Relaxed structures from a DFT study of In on Ga's site at the perfect basal screw dislocation in GaN (P63mc)

They can include metastable forms and reference structures, such as a clean host or a free molecule. Learned potentials proposed many of the starting structures, and made any amorphous part.

The defect in the dipole's cell (Ga287InN288), relaxed in r2SCAN:
576
Lattice="16.6421 -15.5336 1.5917 16.5744 15.5336 -1.592 0 0 12.7345" pbc="T T T"
N 23.267 7.445 -0.683
Ga 10.364 8.084 -0.628
N 12.206 7.449 -0.475
Ga 21.431 8.093 -0.514
N 21.436 10.046 -0.493
Ga 12.216 10.658 -0.488
N 21.428 4.876 -0.407
Ga 12.219 5.499 -0.418
N 17.738 7.458 -0.407
Ga 15.898 8.09 -0.399
N 15.901 10.04 -0.401
Ga 17.739 10.68 -0.396
Ga 21.4 2.925 -0.252
N 15.904 4.864 -0.315
Ga 17.74 5.508 -0.325
N 17.737 12.63 -0.32
Ga 15.898 13.265 -0.295
N 12.204 2.262 -0.185
N 17.723 2.274 -0.14
Ga 15.891 2.915 -0.148
N 15.923 -0.318 0.133
Ga 17.75 0.327 0.103
N 21.416 -0.327 0.174
Ga 12.24 0.317 0.18
Ga 23.224 0.334 0.235
N 3.862 2.275 0.21
Ga 29.743 2.91 0.209
N 17.765 -2.905 0.316
Ga 15.927 -2.268 0.296
N 12.245 -2.917 0.389
Ga 21.451 -2.277 0.4
N 10.43 -0.323 0.378
N 25.998 2.235 0.393
Ga 10.413 -2.267 0.534
Ga 23.302 -4.865 0.638
N 23.283 -2.919 0.593
Ga 7.61 2.903 0.561
N 7.613 4.853 0.61
Ga 26.047 5.501 0.636
N 10.404 -5.496 0.656
N 27.011 -5.496 0.938
Ga 6.7 -4.846 0.941
N 9.43 7.443 0.949
Ga 24.2 8.091 0.887
N 6.691 -2.891 0.966
Ga 27.029 -2.301 1.03
Ga 24.211 2.903 1.031
N 24.218 4.854 0.987
Ga 9.443 5.49 0.963
N 27.082 -0.381 1.097
N 20.5 7.462 1.092
Ga 13.136 8.082 1.124
N 13.141 10.028 1.111
Ga 20.505 10.681 1.115
N 28.865 -2.934 1.204
Ga 4.855 -2.27 1.177
N 9.393 2.248 1.243
N 13.147 4.859 1.198
Ga 20.5 5.513 1.186
N 14.976 7.451 1.193
Ga 18.661 8.095 1.177
N 18.665 10.045 1.187
Ga 14.977 10.674 1.193
Ga 6.646 0.351 1.319
N 18.663 4.871 1.273
Ga 14.982 5.501 1.264
N 14.978 12.624 1.281
Ga 18.66 13.268 1.28
N 4.84 -0.319 1.393
Ga 28.858 0.309 1.398
N 20.47 2.273 1.382
Ga 13.135 2.912 1.397
Ga 18.645 2.921 1.43
N 32.541 -0.319 1.461
Ga 1.151 0.328 1.485
N 14.968 2.27 1.459
N 15.003 -13.263 1.733
N 18.673 -0.318 1.721
Ga 14.997 0.322 1.708
Ga 20.494 0.335 1.725
Ga 18.681 -12.612 1.756
N 13.174 -0.323 1.787
N 28.803 2.259 1.793
Ga 4.795 2.926 1.842
N 18.698 -10.662 1.914
Ga 15.016 -10.031 1.926
N 15.007 -2.909 1.904
Ga 18.687 -2.268 1.9
N 24.146 -0.355 1.927
N 13.181 -10.675 1.996
Ga 20.534 -10.023 1.999
N 15.008 -8.081 1.995
Ga 18.693 -7.44 2.008
N 18.695 -5.49 1.996
Ga 15.009 -4.858 1.993
N 20.525 -2.905 1.998
Ga 13.169 -2.272 1.954
Ga 9.445 0.319 1.961
N 6.591 2.243 2.025
Ga 26.991 2.951 1.97
N 20.532 -8.075 2.093
Ga 13.169 -7.444 2.064
N 13.171 -5.496 2.076
Ga 20.535 -4.858 2.064
N 9.462 -8.083 2.239
N 9.463 -2.905 2.167
Ga 24.214 -2.282 2.196
N 27 4.883 2.187
Ga 6.663 5.489 2.191
Ga 24.236 -7.447 2.298
N 24.242 -5.491 2.26
Ga 9.472 -4.855 2.261
N 7.633 -5.489 2.51
Ga 26.078 -4.846 2.516
Ga 7.641 -2.255 2.548
N 23.267 7.451 2.499
N 26.065 -2.881 2.607
N 10.388 4.85 2.595
Ga 23.269 5.498 2.588
Ga 10.365 8.085 2.554
N 12.206 7.449 2.709
Ga 21.43 8.095 2.669
N 21.435 10.047 2.69
Ga 12.215 10.662 2.696
N 3.923 -2.901 2.768
Ga 29.78 -2.275 2.823
N 7.688 -0.311 2.759
In 26.017 0.329 2.829
N 23.207 2.25 2.763
Ga 10.377 2.907 2.832
N 21.428 4.878 2.777
Ga 12.219 5.499 2.766
N 17.738 7.458 2.776
Ga 15.898 8.09 2.785
N 15.902 10.04 2.783
Ga 17.74 10.68 2.788
Ga 21.401 2.928 2.934
N 15.905 4.864 2.869
Ga 17.74 5.508 2.859
N 17.737 12.631 2.863
Ga 15.898 13.266 2.889
N 29.781 -0.323 2.992
Ga 3.903 0.34 3.033
N 12.204 2.262 2.999
N 17.724 2.275 3.045
Ga 15.892 2.915 3.036
N 2.08 -0.316 3.05
Ga 31.609 0.321 3.069
N 17.758 -13.259 3.326
Ga 15.927 -12.618 3.338
N 15.924 -0.318 3.318
Ga 17.751 0.328 3.291
N 21.407 -0.323 3.377
Ga 12.239 0.317 3.364
Ga 23.196 0.353 3.413
N 3.861 2.275 3.393
Ga 29.743 2.914 3.393
N 15.938 -10.669 3.505
Ga 17.774 -10.025 3.512
N 17.766 -2.903 3.502
Ga 15.927 -2.267 3.48
N 21.463 -10.657 3.592
Ga 12.259 -10.021 3.61
N 17.771 -8.076 3.593
Ga 15.931 -7.442 3.586
N 15.932 -5.492 3.586
Ga 17.771 -4.854 3.579
N 12.245 -2.917 3.573
Ga 21.451 -2.275 3.592
N 10.429 -0.324 3.562
N 26.006 2.386 3.603
N 12.242 -8.074 3.664
Ga 21.464 -7.444 3.698
N 21.466 -5.491 3.674
Ga 12.243 -4.864 3.674
Ga 10.413 -2.268 3.717
Ga 7.61 2.904 3.745
Ga 10.398 -7.448 3.818
N 10.404 -5.496 3.84
Ga 23.304 -4.852 3.832
N 23.289 -2.897 3.799
N 7.613 4.853 3.793
Ga 26.05 5.494 3.829
N 23.302 -8.09 3.867
N 27.013 -5.495 4.119
Ga 6.7 -4.846 4.125
N 6.691 -2.891 4.15
Ga 9.443 5.49 4.146
N 9.431 7.443 4.132
Ga 24.201 8.089 4.072
Ga 24.208 2.933 4.236
N 24.21 4.88 4.176
Ga 27.04 -2.277 4.27
N 20.501 7.463 4.276
Ga 13.135 8.084 4.308
N 13.141 10.031 4.295
Ga 20.504 10.682 4.298
N 28.867 -2.928 4.391
Ga 4.855 -2.27 4.36
N 9.392 2.248 4.426
N 13.147 4.859 4.381
Ga 14.982 5.502 4.447
Ga 20.501 5.514 4.371
N 14.976 7.452 4.376
Ga 18.661 8.095 4.361
N 18.665 10.046 4.371
Ga 14.978 10.673 4.377
N 27.116 -0.351 4.533
Ga 6.645 0.351 4.502
N 18.664 4.873 4.456
N 14.982 12.622 4.466
Ga 18.66 13.268 4.463
N 4.839 -0.319 4.576
N 32.54 -0.317 4.644
Ga 28.891 0.323 4.633
N 14.967 2.27 4.643
N 20.47 2.278 4.568
Ga 13.135 2.912 4.581
Ga 18.645 2.923 4.614
Ga 1.151 0.328 4.667
N 15.001 -13.263 4.915
Ga 18.68 -12.612 4.939
N 18.675 -0.316 4.91
Ga 14.997 0.322 4.892
Ga 20.494 0.342 4.925
N 13.174 -0.323 4.971
N 28.824 2.271 4.984
Ga 4.795 2.926 5.025
N 18.698 -10.661 5.097
Ga 15.016 -10.03 5.11
N 15.007 -2.908 5.088
Ga 13.169 -2.272 5.138
Ga 18.687 -2.266 5.086
Ga 9.445 0.319 5.144
N 13.18 -10.671 5.179
Ga 20.534 -10.021 5.182
N 15.009 -8.079 5.179
Ga 13.17 -7.442 5.249
Ga 18.694 -7.439 5.191
N 18.695 -5.489 5.18
Ga 15.009 -4.857 5.177
Ga 20.536 -4.855 5.25
N 20.524 -2.903 5.186
N 24.315 -0.306 5.159
N 6.59 2.243 5.208
Ga 27.001 2.938 5.179
N 20.533 -8.073 5.276
N 13.171 -5.495 5.261
N 9.464 -8.085 5.425
N 24.24 -5.496 5.444
Ga 9.472 -4.855 5.445
N 9.463 -2.904 5.351
Ga 24.251 -2.255 5.394
N 27 4.877 5.389
Ga 6.663 5.488 5.374
Ga 24.235 -7.45 5.481
N 7.634 -5.489 5.694
Ga 26.078 -4.862 5.701
Ga 7.641 -2.255 5.731
N 23.267 7.455 5.688
Ga 10.366 8.08 5.738
N 26.067 -2.916 5.799
N 10.388 4.85 5.779
Ga 23.268 5.504 5.778
N 7.688 -0.311 5.942
N 23.203 2.252 5.939
Ga 12.219 5.498 5.949
N 12.207 7.448 5.892
Ga 21.43 8.097 5.854
N 21.435 10.048 5.874
Ga 12.212 10.666 5.879
N 3.923 -2.9 5.951
Ga 29.788 -2.272 6.012
Ga 26.076 0.325 6.049
Ga 10.377 2.907 6.015
N 21.429 4.88 5.963
Ga 17.74 5.509 6.043
N 17.738 7.458 5.96
Ga 15.898 8.09 5.968
N 15.902 10.04 5.967
Ga 17.74 10.68 5.972
N 17.739 12.63 6.048
Ga 21.404 2.93 6.12
N 15.904 4.865 6.053
Ga 15.901 13.265 6.074
N 2.08 -0.315 6.234
N 29.816 -0.325 6.202
Ga 3.904 0.339 6.217
N 12.203 2.262 6.182
N 17.722 2.275 6.228
Ga 15.891 2.916 6.22
Ga 31.629 0.324 6.264
N 17.759 -13.259 6.509
Ga 15.928 -12.618 6.521
N 15.923 -0.318 6.502
Ga 12.239 0.317 6.547
Ga 17.75 0.329 6.476
N 21.45 -0.317 6.553
Ga 23.26 0.353 6.604
N 3.861 2.275 6.577
Ga 29.754 2.916 6.581
N 15.939 -10.668 6.688
Ga 17.774 -10.025 6.695
N 17.765 -2.904 6.686
Ga 15.927 -2.267 6.664
N 10.429 -0.324 6.745
N 21.463 -10.657 6.775
Ga 12.258 -10.024 6.798
N 12.243 -8.076 6.848
N 17.771 -8.076 6.776
Ga 15.931 -7.442 6.77
N 15.932 -5.492 6.77
Ga 17.771 -4.854 6.763
N 12.245 -2.917 6.757
Ga 21.462 -2.27 6.773
N 26.007 2.251 6.754
Ga 21.465 -7.442 6.882
N 21.469 -5.49 6.857
Ga 12.243 -4.864 6.858
Ga 10.412 -2.268 6.901
Ga 7.609 2.902 6.928
Ga 10.399 -7.448 7.002
N 10.404 -5.496 7.024
Ga 23.308 -4.848 7.012
N 23.298 -2.891 6.977
N 7.613 4.851 6.976
Ga 26.051 5.5 7.015
N 23.301 -8.092 7.051
N 27.014 -5.503 7.304
Ga 6.7 -4.846 7.308
N 6.691 -2.891 7.334
Ga 9.443 5.488 7.33
N 9.43 7.44 7.315
Ga 24.201 8.092 7.258
Ga 27.025 -2.271 7.43
Ga 24.218 2.907 7.41
N 24.22 4.858 7.356
Ga 4.855 -2.27 7.544
N 20.5 7.463 7.46
Ga 13.135 8.085 7.491
Ga 18.661 8.096 7.545
N 13.14 10.033 7.476
Ga 20.505 10.681 7.483
N 28.857 -2.921 7.573
N 27.053 -0.329 7.615
N 9.392 2.248 7.61
N 13.147 4.858 7.564
N 18.663 4.872 7.64
Ga 14.981 5.502 7.631
Ga 20.499 5.515 7.555
N 14.976 7.452 7.56
N 18.665 10.046 7.555
Ga 14.977 10.673 7.56
N 14.978 12.623 7.648
Ga 18.662 13.267 7.647
Ga 6.646 0.35 7.686
N 20.469 2.275 7.748
N 4.84 -0.319 7.76
N 32.551 -0.32 7.836
Ga 28.862 0.316 7.797
N 14.967 2.27 7.826
Ga 13.134 2.912 7.764
Ga 18.645 2.922 7.797
Ga 1.158 0.329 7.855
N 15.012 -13.261 8.103
Ga 18.681 -12.612 8.122
N 18.685 -0.316 8.089
Ga 14.996 0.322 8.075
Ga 20.511 0.338 8.099
N 13.173 -0.323 8.154
N 28.817 2.263 8.161
Ga 4.795 2.925 8.208
N 18.698 -10.662 8.281
Ga 15.018 -10.029 8.295
N 15.006 -2.909 8.271
Ga 13.168 -2.272 8.322
Ga 18.69 -2.267 8.268
Ga 9.445 0.319 8.328
Ga 26.99 2.908 8.343
N 13.184 -10.671 8.366
Ga 20.534 -10.022 8.365
N 15.009 -8.079 8.362
Ga 13.169 -7.445 8.434
Ga 18.694 -7.439 8.374
N 13.171 -5.497 8.445
N 18.696 -5.489 8.363
Ga 15.008 -4.858 8.36
Ga 20.537 -4.855 8.432
N 20.528 -2.903 8.365
N 24.299 -0.311 8.358
N 6.591 2.243 8.392
N 20.534 -8.073 8.459
N 9.463 -2.904 8.534
N 9.463 -8.082 8.611
N 24.241 -5.496 8.626
Ga 9.472 -4.854 8.629
Ga 24.248 -2.257 8.58
N 26.996 4.852 8.563
Ga 6.663 5.487 8.557
Ga 24.235 -7.451 8.663
N 7.634 -5.487 8.879
Ga 26.079 -4.861 8.88
Ga 7.641 -2.255 8.915
N 23.268 7.447 8.869
Ga 10.366 8.078 8.921
N 26.068 -2.913 8.972
N 10.388 4.85 8.963
Ga 23.271 5.493 8.957
Ga 21.431 8.094 9.037
N 3.925 -2.901 9.136
N 7.688 -0.311 9.127
N 23.199 2.245 9.118
N 21.429 4.877 9.145
Ga 12.22 5.498 9.132
N 12.207 7.447 9.075
N 17.738 7.458 9.144
N 15.902 10.039 9.149
N 21.436 10.046 9.058
Ga 12.211 10.664 9.063
Ga 29.783 -2.274 9.193
Ga 26.054 0.316 9.187
Ga 10.377 2.907 9.199
N 15.904 4.864 9.236
Ga 17.739 5.508 9.226
Ga 15.898 8.09 9.152
Ga 17.74 10.68 9.155
N 17.739 12.63 9.23
Ga 21.401 2.926 9.301
Ga 15.9 13.265 9.255
N 2.085 -0.316 9.419
N 29.796 -0.326 9.368
Ga 3.907 0.34 9.401
Ga 31.617 0.321 9.441
N 12.203 2.262 9.366
N 17.722 2.274 9.41
Ga 15.891 2.915 9.402
N 17.762 -13.259 9.694
Ga 15.931 -12.617 9.709
N 15.924 -0.318 9.683
N 21.443 -0.321 9.737
Ga 12.239 0.318 9.731
Ga 17.752 0.327 9.654
Ga 15.927 -2.268 9.846
Ga 23.251 0.347 9.798
N 3.863 2.275 9.761
Ga 29.746 2.91 9.763
N 15.94 -10.668 9.873
Ga 17.775 -10.025 9.879
Ga 17.771 -4.855 9.945
N 12.245 -2.917 9.941
N 17.765 -2.905 9.866
N 10.429 -0.324 9.929
N 25.998 2.244 9.93
N 21.463 -10.658 9.958
Ga 12.254 -10.033 9.981
N 12.24 -8.083 10.032
N 17.771 -8.076 9.96
Ga 15.931 -7.442 9.954
N 15.932 -5.493 9.954
N 21.467 -5.493 10.039
Ga 12.244 -4.864 10.042
Ga 21.459 -2.273 9.956
Ga 21.464 -7.445 10.065
Ga 10.412 -2.268 10.085
Ga 7.61 2.903 10.112
N 23.301 -8.094 10.233
Ga 10.399 -7.448 10.187
N 10.404 -5.496 10.208
Ga 23.306 -4.853 10.194
N 23.294 -2.898 10.158
N 7.613 4.853 10.161
Ga 26.05 5.489 10.193
Ga 24.202 8.087 10.44
N 27.014 -5.505 10.484
Ga 6.701 -4.846 10.493
N 6.691 -2.891 10.518
N 24.218 4.853 10.539
Ga 9.444 5.489 10.514
N 9.431 7.441 10.5
Ga 27.021 -2.277 10.602
Ga 24.212 2.902 10.588
N 20.5 7.462 10.643
Ga 4.855 -2.27 10.728
N 27.044 -0.334 10.746
N 13.147 4.859 10.749
Ga 20.5 5.513 10.738
N 14.976 7.451 10.744
Ga 13.135 8.082 10.674
Ga 18.661 8.095 10.729
N 13.14 10.029 10.658
N 18.665 10.045 10.738
Ga 14.977 10.673 10.743
Ga 20.505 10.68 10.666
N 28.856 -2.923 10.756
N 9.393 2.248 10.794
N 18.663 4.872 10.823
Ga 14.982 5.502 10.815
N 14.98 12.621 10.83
Ga 18.66 13.268 10.831
N 4.841 -0.319 10.945
Ga 6.646 0.351 10.87
N 20.466 2.274 10.93
Ga 13.134 2.912 10.948
N 32.548 -0.319 11.012
Ga 1.156 0.328 11.035
Ga 28.852 0.31 10.97
N 14.967 2.27 11.009
Ga 18.643 2.922 10.98
N 15.005 -13.264 11.285
Ga 18.682 -12.612 11.308
N 13.174 -0.323 11.337
N 18.675 -0.318 11.269
Ga 14.997 0.322 11.258
Ga 20.497 0.336 11.277
N 28.81 2.258 11.344
Ga 18.687 -2.268 11.449
Ga 4.796 2.926 11.393
N 13.181 -10.675 11.549
N 18.698 -10.662 11.465
Ga 15.016 -10.031 11.478
Ga 20.535 -10.023 11.549
N 15.008 -8.081 11.546
N 18.694 -5.491 11.546
Ga 15.008 -4.859 11.544
N 15.007 -2.91 11.454
N 20.522 -2.908 11.545
Ga 13.169 -2.271 11.505
N 24.287 -0.318 11.535
Ga 9.446 0.32 11.512
Ga 26.982 2.902 11.525
N 20.533 -8.075 11.642
Ga 13.168 -7.447 11.617
Ga 18.694 -7.44 11.558
N 13.171 -5.499 11.628
Ga 20.535 -4.859 11.614
N 6.591 2.243 11.577
N 9.463 -2.904 11.718
N 26.993 4.847 11.746
Ga 6.663 5.488 11.743
N 9.464 -8.091 11.793
Ga 24.235 -7.456 11.845
N 24.24 -5.505 11.806
Ga 9.472 -4.854 11.812
Ga 24.243 -2.266 11.759
N 7.634 -5.491 12.062
Ga 26.076 -4.869 12.059
N 26.062 -2.924 12.143
Ga 7.641 -2.254 12.099
N 10.388 4.85 12.147
Ga 23.269 5.491 12.14
N 3.923 -2.901 12.319
N 7.688 -0.311 12.311
Ga 26.049 0.301 12.327
N 23.195 2.239 12.301
Ga 29.784 -2.277 12.374
Ga 10.377 2.907 12.383
N 29.805 -0.328 12.536
N 2.081 -0.316 12.603
Ga 3.904 0.34 12.585
Ga 31.62 0.321 12.618
N 17.76 -13.259 12.877
Ga 15.928 -12.618 12.89
N 15.939 -10.669 13.056
N 21.463 -10.657 13.143
Ga 17.775 -10.026 13.063
N 17.771 -8.076 13.144
Ga 15.931 -7.443 13.137
N 15.932 -5.493 13.137
Ga 17.771 -4.855 13.129
Ga 12.251 -10.036 13.163
N 12.239 -8.084 13.216
Ga 21.462 -7.448 13.249
N 21.462 -5.497 13.223
Ga 12.244 -4.863 13.225
N 23.302 -8.091 13.42
Ga 10.399 -7.447 13.368
